DFT results

[transition-state theory on rev-vdW-DF2 on r2SCAN+rVV10 geometries] one CO2 molecule on free-standing monolayer h-BN with a ten-atom hole (two fused rings) whose 8 rim atoms each carry one H, the relaxed defect's two sides differ, and one is called the upper (remark: not checked against measurements; rough, by a factor of ten or more; no tunnelling): common logarithm of the passage rate in s⁻¹ through one opening from gas at 1 bar and 25 °C = 4.6, common logarithm of the passage rate in s⁻¹ through one opening from gas at 1 bar and 400 °C = 5.4
[RPBE on r2SCAN+rVV10 geometries] single Cu atom on freestanding graphene containing a 21.8° tilt grain boundary composed of 5-7 rings (remark: the same calculation in r2SCAN+rVV10 missed its lab check): binding energy at the global-minimum site with respect to the free atom, positive if bound = 0.22 eV, saddle-point energy for passing through, measured from the free-atom limit = 4.94 eV, energy of the most strongly bound site measured from the adatom state on the pristine sheet = -0.32 eV, ΔETS for passing through the sheet (ref. adatom on pristine sheet) = 4.84 eV
[r2SCAN-D4/SMD//B3LYP-D4 with no outer waters] aqueous conversion of [CeF(H2O)7]²⁺ (distorted dodecahedral, doublet) to [CeF(H2O)6]²⁺ (pentagonal bipyramidal, doublet), liquid water as the balancing species (remark: not checked against measurements; Ce's f orbital was held fixed, which can move it by several kJ/mol): standard Gibbs free energy change at 25 °C = 11.1 kJ/mol
[PBEsol on HSE06 geometries] tetragonal HfSiO₄ (I4₁/amd), V_Hf, charge -1, spin 1/2, about C1 symmetry, nucleus: Hf with 8 O at 2.09 to 2.28 Å, 4.23 Å from the atom with the most spin (remark: this charge is never the stable one; the isotropic part lacks core polarization): A_iso(¹⁷⁷Hf) = -1.20 MHz, ¹⁷⁷Hf anisotropic hyperfine parameter b (A∥ = a + 2b) = 0.16 MHz
[optB86b-vdW on r2SCAN geometries] cubic RuAl (Pm3̄m), manganese diffusing by the vacancy mechanism, substitutional on the Al site, paired with V_Al (remark: the same calculation in r2SCAN missed its lab check; the vacancy wasn't relaxed in its final electronic state): activation energy of diffusion at a fixed vacancy concentration = 3.97 eV
[RPBE ΔSCF on r2SCAN+rVV10 geometries] clean (111) surface of copper, C atom (bonded to 3 H and C; one of 2 alike) of intact adsorbed iPrOH, surface coverage 1.14 nm⁻² (remark: the hole is probably overscreened in this small cell): C 1s BE (vs. EF, one-point calibration to experiment) = 284.93 eV
[ωB97M-V//ωB97X-D3(BJ)] the gas-phase dissociation TaCl2I → TaClI + Cl (remark: not checked against measurements; a ground state's spin is unsure): D_0 = 4.87 eV
[r2SCAN meta-GGA] alpha-quartz SiO₂ (P3₂21), P_Si, net magnetization 0 μB (q = +1), 1 μB (q = 0) (remark: one charge is never the lowest (negative U); from an extrapolated curve; such values missed their lab check): ΔE_rel at q = 0, initial geometry q = +1 = 3.87 eV, S (q = 0, from the q = +1 geometry) = 87
[RPBE//r2SCAN+rVV10] AlN (0001) face bearing NH₃ on one in four first-layer Al atoms and NH₂ on all the others, once F has displaced 6.0 NH₂/nm², cell area 1.00 nm² (remark: the polar slab has an unscreened field): ΔV_vac relative to the unmodified surface, referenced to the bulk-like potential in the slab interior = 0.91 eV
[r2SCAN+rVV10] otherwise H-covered Ge(001)-2×1, reaction SbH3(g) → SbH2* + H* (dissociative adsorption) at the two atoms of one dimer (bare Ge and bare Ge), 2.56 nm² cell: r(Sb-Ge), bond formed, in the product geometry = 2.64 Å, r(H-Ge), bond formed, in the product geometry = 1.54 Å
[r2SCAN meta-GGA] monoclinic HfO₂, Cᵢ, charge +4, C1 symmetry, local vibrational mode: the 2nd highest of 4 (remark: its lab check passed, but had no case like this; the structure may be metastable in r2SCAN): harmonic isotopic shift Δν relative to ¹²C on ¹³C labeling of the defect's C atom = -30.8 cm^-1, ¹⁶O → ¹⁸O isotope shift of the harmonic frequency for an O atom 1.39 Å from the defect C atom = -5.9 cm^-1
[ωB97M-V//ωB97X-D3(BJ)] gaseous Ru(allyl)2(CO)⁺, cation of: bis(allyl)(carbonyl)ruthenium: multiplicity of the electronic ground state = 2
[HSE06 on r2SCAN geometries] amorphous InGaZnO₄ quenched at 270 K/ps, O atom (neighbours Ga at 1.87 Å (which has 4 O), Zn at 1.94 Å (3 O), In at 2.11 Å (4 O); 2.48 Å from the defect) at an O vacancy holding one H (charge 0; as H on metal; the missing O was bonded to 2 In and 2 Zn; nearest metals Zn at 1.7 Å, Zn at 1.7 Å, In at 2.7 Å, Ga at 3.0 Å and In at 3.2 Å) (remark: a learned potential made the glass; the structure isn't a minimum in HSE06; it may ionize in a larger cell; this form is never the stable one in HSE06): s contribution to the local spin moment in the PAW sphere = 0.006 electrons, p-projected spin density integrated over the atomic PAW sphere = 0.066 electrons
[r2SCAN+rVV10] TiN(100) (clean surface), surface Ti atom (bonded to 5 N, and to Cl of the adsorbate; 0.1 Å above the adsorbate-free surface's top heavy atom; one of 2 alike) beside the adsorbed product of the step MoO2Cl* → MoO2* + Cl* (earlier: MoO2Cl2 dissociates at its bond to Cl), surface coverage 0.86 nm⁻² (remark: the product may have lower forms): shortest Ti–N bond length = 2.12 Å, length of the longest titanium–nitrogen bond = 2.23 Å, titanium–chlorine bond distance to the adsorbate = 2.30 Å
[LAK on r2SCAN geometries] non-crystalline In-Zn oxide of metal composition In:Zn = 1:1, Zn atom (bonded to 5 O; 3.30 Å from the defect) at an O vacancy holding one H (charge +1; as H on metal; the missing O was bonded to 4 In; nearest metals In at 2.1 Å, In at 2.2 Å, In at 2.2 Å, In at 2.4 Å and Zn at 3.5 Å) (remark: such values missed their lab check; a learned potential made the glass): ⁶⁷Zn NQCC (C_Q) = -12.2 MHz
[DFT (PBEsol)] wurtzite AlN with B on 8.33% of the cation sites, (0001) film at -1% biaxial strain, one quasi-random Al44B4N48 cell, uniform polarization reversal through the layered hexagonal structure: spontaneous polarization Ps (half the switched charge along c) = 142.6 μC/cm2